Crystal  Space group  Method  Result
CaMn2Cm2Ti2O12  P1  r2SCAN+U  per-atom electron population of the occupied Ti(3d) states 1.9; occupied Ti 3d band centre relative to the VBM -3.71 eV; per-atom electron population of the occupied O(2p) states 4.9; occupied O 2p band centre relative to the VBM -2.80 eV
Tm3Pd4Ge4  Immm  DFT-r2SCAN  per-atom electron population of the occupied Tm(5d) states 2.1; EF-referenced center of mass of the occupied Tm 5d partial DOS -2.83 eV; per-atom electron population of the occupied Pd(4d) states 9.2; EF-referenced center of mass of the occupied Pd 4d partial DOS -3.65 eV; per-atom electron population of the occupied Ge(4s) states 1.3; EF-referenced center of mass of the occupied Ge 4s partial DOS -9.12 eV
NaIBr3  P-1, triclinic  r2SCAN+rVV10  per-atom electron population of the occupied I(5p) states 4.7; occupied I 5p band centre relative to the VBM -2.12 eV; per-atom electron population of the occupied Br(4p) states 5.3; occupied Br 4p band centre relative to the VBM -2.05 eV
K6Na2MnW6O24·12H2O  R-3m, rhombohedral  r2SCAN+U  per-atom electron population of the occupied O(2p) states 4.9; occupied O 2p band centre relative to the VBM -2.61 eV; per-atom electron population of the occupied H(1s) states 0.4; occupied H 1s band centre relative to the VBM -6.76 eV
BaYCo4O7 (Y-114)  Cc, monoclinic  r2SCAN+U  per-atom electron population of the occupied Ba(5p) states 5.9; occupied Ba 5p band centre relative to the VBM -12.10 eV; per-atom electron population of the occupied Y(4d) states 1.2; occupied Y 4d band centre relative to the VBM -3.63 eV; per-atom electron population of the occupied Co(3d) states 7.1; occupied Co 3d band centre relative to the VBM -3.31 eV
CoTi3Te6  R-3, rhombohedral  DFT-r2SCAN  per-atom electron population of the occupied Co(3d) states 7.8; EF-referenced center of mass of the occupied Co 3d partial DOS -2.09 eV; per-atom electron population of the occupied Ti(3d) states 2.8; EF-referenced center of mass of the occupied Ti 3d partial DOS -2.35 eV; per-atom electron population of the occupied Te(5s) states 1.8; EF-referenced center of mass of the occupied Te 5s partial DOS -11.62 eV
La4NiSn3  Pmm2, orthorhombic  DFT-r2SCAN  per-atom electron population of the occupied Sn(5s) states 1.3; EF-referenced center of mass of the occupied Sn 5s partial DOS -7.28 eV; per-atom electron population of the occupied Sn(5p) states 2.8; EF-referenced center of mass of the occupied Sn 5p partial DOS -2.04 eV
Cs2KAm2Si4O14  Cmmm, orthorhombic  DFT-r2SCAN  per-atom electron population of the occupied Am(5f) states 5.8; EF-referenced center of mass of the occupied Am 5f partial DOS -1.91 eV; per-atom electron population of the occupied Si(3p) states 0.9; EF-referenced center of mass of the occupied Si 3p partial DOS -5.70 eV; per-atom electron population of the occupied O(2p) states 5.0; EF-referenced center of mass of the occupied O 2p partial DOS -3.64 eV
Rb2BiPuO6  Fm-3m, cubic  r2SCAN+U  per-atom electron population of the occupied Rb(4p) states 5.9; occupied Rb 4p band centre relative to the VBM -9.29 eV; per-atom electron population of the occupied Bi(6s) states 1.7; occupied Bi 6s band centre relative to the VBM -8.44 eV; per-atom electron population of the occupied Bi(6p) states 1.2; occupied Bi 6p band centre relative to the VBM -4.06 eV
Cs2AuTaSe4  Fddd, orthorhombic  r2SCAN+rVV10  per-atom electron population of the occupied Cs(5p) states 6.0; occupied Cs 5p band centre relative to the VBM -8.55 eV; per-atom electron population of the occupied Au(5d) states 9.6; occupied Au 5d band centre relative to the VBM -3.83 eV; per-atom electron population of the occupied Ta(5d) states 3.8; per-atom electron population of the occupied Se(4p) states 4.7
Ca3Zn3Te2O12 garnet  -  DFT-r2SCAN  per-atom electron population of the occupied O(2p) states 5.2; occupied O 2p band centre relative to the VBM -2.18 eV
K2CuNiO4  Fdd2  r2SCAN+U  per-atom electron population of the occupied K(3p) states 6.0; occupied K 3p band centre relative to the VBM -13.02 eV; per-atom electron population of the occupied Cu(3d) states 9.0; occupied Cu 3d band centre relative to the VBM -4.48 eV; per-atom electron population of the occupied Ni(3d) states 8.0; occupied Ni 3d band centre relative to the VBM -3.39 eV